RhSn₂ in No. 64, Rh 3d5/2 core level
functional: hybrid DFT (HSE06)
binding energy from the Fermi level: 304.95 eV

SrIrIn₂ in No. 63, Sr 3d core level, reference: strontium, in space group 225
functional: DFT (r2SCAN)
binding energy from the Fermi level: 132.93 eV
binding energy shift: -1.27 eV
initial state part of the shift: -1.47 eV
screening part of the shift: 0.20 eV